Simulation summary

- CuAu (P4/mmm, tetragonal), cleavage fracture on (100) planes, L1₀-ordered, cleavage between atomic layers 2.01 Å apart, exposing copper and gold on each side: r²SCAN cohesive stress at a rigid separation of 1.05 Å 13.2 GPa, cohesive stress at a rigid separation of 1.4 Å 9.01 GPa, cohesive stress at a rigid separation of 1.9 Å 4.94 GPa, cohesive stress at a rigid separation of 2.6 Å 1.97 GPa, cohesive stress at a rigid separation of 3.6 Å 0.48 GPa
- NH2/NH-terminated β-Si3N4(0001) (6.0 NH2/nm², 6.0 NH/nm²), etch step (*N)ZrF3 + HCl(g) → *NH + ZrClF3(g) (HCl breaking the last Zr-N back bond; once the site has reacted with 2 HF; Zr in place of the reacting Si atom; the site also has a dative bond to *NH2), cell area 1.50 nm²: r2SCAN+rVV10 (remark: a lower adsorbed state, with the proton already passed, may exist) ZPE(adsorbed reactant state) − ZPE(separated reactants) 0.04 eV
- amorphous In-Ga oxide (In:Ga = 1:1), Ga atom (bonded to 5 O; 3.89 Å from the defect) at an O vacancy holding one H (charge +1; as H on metal; the missing O was bonded to 2 In and 2 Ga; nearest metals Ga at 1.6 Å, In at 2.2 Å, In at 2.3 Å, Ga at 2.6 Å and Ga at 3.6 Å): r²SCAN (remark: not checked against measurements; a learned potential made the glass; without the cell's charged background, about 0.2 eV higher per unit of positive charge; with the core hole its sign may differ) initial-state contribution to the Ga 1s binding energy shift from the average over Ga atoms in the defect-free film 0.30 eV, change in the atom's initial-state Ga 1s binding energy on introducing the defect 0.04 eV
- amorphous InGaZnO4 cooled from the melt at 270 K/ps, mean spectrum of 8 random O atoms, quenched sample no. 7, free of defects, convolved with a 1 eV broadening function, energies calibrated on the observed peak of ZnO: r2SCAN with half a core hole (remark: not checked against measurements; a learned potential made the glass) oxygen K-edge photoabsorption cross section at peak 1 of 2 0.96 Mb, O K-edge XAS peak cross-section (peak 2 of 2) 0.93 Mb
- silanol-terminated SiO2 (α-cristobalite, (101) face) with 4.9 single ≡Si–OH sites per nm², C atom (in a molecule with no bond to the surface; bonded to H and 2 C; one of 3 alike) of intact adsorbed pyridine, coverage = 0.61/nm2: PBEsol ΔSCF on r2SCAN+rVV10 geometries (remark: not checked against measurements) C 1s XPS binding-energy shift relative to C bonded to H and 2 C in pyridine vapour, averaged over 3 such atoms -0.05 eV
- gaseous H2Se, name: hydrogen selenide: binary-encounter-Bethe (BEB) theory on G0W0 levels//ωB97X-D3(BJ) (remark: not checked against measurements) electron energy at the ionization cross section maximum 58 eV
- zirconium(IV) carbide (ZrC) (Fm-3m, cubic), Sn substitutional on Zr (Sn_Zr): r²SCAN (remark: not checked against measurements) solution energy of Sn relative to bulk Sn and bulk Zr 5.81 eV
- electron-induced loss of a singly charged chlorine cation from gas-phase LaCl2(NiPr2) leaving neutral LaCl(NiPr2) and 2 free electrons: ωB97M-V//ωB97X-D3(BJ) (remark: not checked against measurements) 0 K thermochemical threshold energy 18.45 eV